| compound | space group | functional | remark | result |
|---|---|---|---|---|
| YGe3 | Pm-3m, no. 221 | HSE06 | - | Poisson's ratio (Voigt–Reuss–Hill average) 0.306; longitudinal acoustic velocity (polycrystalline average) 4.359 km/s; transverse acoustic velocity v_T in polycrystalline form 2.302 km/s; elastic Debye temperature θ_D 282.9 K |
| MnCuF6 | R-3, no. 148 | r2SCAN | not the ground state | lowest zone-center optical phonon frequency (negative if imaginary) -1343 cm⁻¹ |
| LaLiOSe | P4/nmm, no. 129 | PBEsol | - | ΔH_f -2.47 eV/atom |
| Ti3RhNi2 | P4/mmm, no. 123 | HSE06 | doubtful: this method may have relaxed the cell to another structure than the given one | DOS within ~0.2 eV of E_F 0.680 states/eV per atom |